DFT results

| compound | symmetry | system | method | remark | result |
|---|---|---|---|---|---|
| ordered ZnSe₀.₂₅S₀.₇₅ | P4̄3m | P in an interstitial position (Pᵢ), chemically ordered alloy | HSE06 | a lower state may be missing; the host's gap may be too narrow; this method missed its lab check | trap level Et − Ev (3+/+) 0.48 eV; trap depth Ec − Et (3+/+) 2.56 eV; trap level Et − Ev (+/0) 1.17 eV; donor ionization energy (+/0) 1.86 eV; acceptor ionization energy (0/-) 2.07 eV; trap depth Ec − Et (0/-) 0.96 eV |
| gallium arsenide | - | Se incorporated on the As sublattice adjacent to Ga on the As site (SeAs–GaAs), charge -1, atom: As with 4 Ga at 2.43 to 2.48 Å, 4.0 Å from the defect | PBEsol ΔSCF on r2SCAN geometries | such values missed their lab check; one k-point can split like atoms by about 0.3 eV | As 3d core-level binding energy shift from the defect-free crystal -0.35 eV |
| GaN(0001), with three F for every four top Ga atoms | - | recoil ejection of F from the surface, kick along the outward normal to the F atom, which has 1 F-Ga bond to the surface and is outermost, 1.05 nm² cell at 0 K, one trajectory after a recoil of 5.735 eV | r2SCAN molecular dynamics | - | highest force resisting the escape of F from the surface 3.46 eV/Å; F height change z − z0 at the peak restoring force 0.45 Å; θ_exit (from the surface normal, as the F comes clear) 2 deg; lateral kinetic energy of the F atom as it clears the surface 0.00 eV; slab kinetic energy as the F atom clears the surface 0.11 eV; maximum substrate atom displacement at the moment of F escape 0.25 Å |
| oxygen vacancy with incorporated nitrogen near the interface between amorphous SiO₂ and the amorphous InGaZnO₄ beneath it | - | depth in a-InGaZnO₄ = 3.3 Å, relative to interface 1 | HISS | one site in one model; includes a wider rearrangement of the stack; a lower structure may be missing; the passivant doesn't stay bonded at the defect; an unsure charge correction; not checked against measurements | E_reaction (passivation, N₂ reservoir) at EF = E_midgap of amorphous InGaZnO₄, negative for exothermic -1.25 eV; E_reaction (passivation by NH₃, −3/2 H₂) at EF = E_midgap of a-InGaZnO₄, negative for exothermic -0.02 eV |
| Hf-N scission by HCl at an oxidized Hf nitride surface (aqueous, cluster model Hf(OH)₃-NH₂) | - | 3 additional explicit water molecules, 1 M preassociated etchant, incoming ligand binds to the metal first | r2SCAN-D4/SMD//B3LYP-D4 | this method missed its lab check; includes the metal's uptake of water; the metal may hold too few waters | Gibbs free energy of association of the separated reactants into the reactant complex at 25 °C -153.7 kJ/mol; ΔG_TS1 relative to the sum of the isolated reactants (Hf–Cl bond making, T = 25 °C) -112.5 kJ/mol; ΔG of the intermediate vs. separated reactants (bond intact, new ligand other than H2O on the metal, 25 °C) -149.6 kJ/mol; ΔG‡ of the second TS (Hf–N scission with H transfer, 25 °C) measured from the separated reactants -93.6 kJ/mol; product-complex free energy at 25 °C, referenced to the free reactants -151.0 kJ/mol |
| zirconium disilicide | Cmcm | Rh incorporated on the Zr sublattice (RhZr) | r²SCAN | - | Bader charge on Rh -1.16 e; atomic magnetic moment of rhodium 0 μB; relaxation volume -2.7 Å3; minimum Rh-Si distance 2.35 Å |
| short-circuited RuAl(110)/Hf₀.₅Zr₀.₅O₂(001)/RuAl(110) capacitor with a ferroelectric Pca2_1 film | - | 8 cation planes thick, ordered alloy, CsCl-type RuAl strained to fit the film, abrupt single-domain model, polarization counted from cubic fluorite, with 1/2 O removed and 1/2 N added for each outermost cation at its top interface, polarized away from the top interface, at the interface that the polarization points away from | r2SCAN+rVV10 | not checked against measurements | surface density of contacts between the film's N and the electrode's Ru 7.6 per nm²; d_min(N_film–Ru_electrode) 2.00 Å; average N(film)–Ru(electrode) contact distance 2.11 Å; surface density of contacts between the film's O and the electrode's Ru 5.0 per nm²; d_min(O_film–Ru_electrode) 2.22 Å; average O(film)–Ru(electrode) contact distance 2.34 Å |
| clean GaAs(111)B-2×2 | - | neutral Si atom on As's site, 1.66 nm² cell | r2SCAN+rVV10 | - | mean length of the Si atom's bonds to the host (in an adatom's place) 2.37 Å; mean length of the Si atom's bonds to the host (in the top atomic layer (a site that bears an adatom)) 2.40 Å; mean silicon–host bond length at a threefold site in the top atomic layer 2.36 Å; mean Si–host bond length d_avg at a site in the third atomic layer 2.39 Å; average Si bond length to host neighbours, 5th atomic layer 2.39 Å |
| sapphire (alumina) | - | Zr incorporated on the Al sublattice adjacent to F incorporated on the O sublattice (ZrAl–FO), charge +1, spin 1/2, about C1 symmetry, nucleus: Al with 5 O at 1.76 to 2.00 Å, 2.9 Å from the atom with the most spin | PBEsol on HSE06 geometries | the isotropic part lacks core polarization | a_iso(²⁷Al) 33.7 MHz; ²⁷Al dipolar hyperfine coupling b (A∥ = a_iso + 2b) 5.20 MHz |
| Si dangling bond (backed by two Si and one O) with added S near the interface of SiO2 on Si0.75Ge0.25(001) strained to Si | - | 0.8 angstroms inside the Si₀.₇₅Ge₀.₂₅ from interface 2 | HSE06 | one site in one model; the passivant also bonds to other atoms | total spin moment in charge state 0 1 μB; S–Si bond length, the shortest bond of the S atom, in charge state 0 2.143 Å; q_IAO(S), charge state 0 -0.35 e; highest Hirshfeld atomic spin density, on Si, q = 0 0.39 μB |
| reaction Ru(hfac)2(CO)2* + O* → Ru(CF3C(O)CC(CF3)O)(hfac)(CO)2* + OH* on Ru(0001) precovered with 5.0 O per nm² | - | 1.59 nm² cell, hfac: hexafluoroacetylacetonate | rev-vdW-DF2 | this method missed its lab check on clean surfaces' barriers; the clean surface's cell may differ in width | transition-state destabilisation relative to the clean surface, both energies referenced to the gas (positive = less stable) 1.30 eV |
| Al-doped polar orthorhombic Hf₀.₇₅Zr₀.₂₅O₂ (Pca2₁) with Al on 6.25% of cation sites and charge-compensating vacancies on 1.56% of O sites | - | 0 GPa, Hf₂₃Zr₇Al₂O₆₃ quasirandom supercell, single configuration, single domain, 1-axis on the long axis, 3-axis on the polarization vector as defined from cubic fluorite | r2SCAN+rVV10 | not checked against measurements | piezoelectric tensor element e33 -1.43 C/m²; piezoelectric tensor element e31 -1.83 C/m²; piezoelectric tensor element e32 -1.65 C/m²; piezoelectric tensor element e15 -0.34 C/m²; piezoelectric tensor element e24 0.87 C/m² |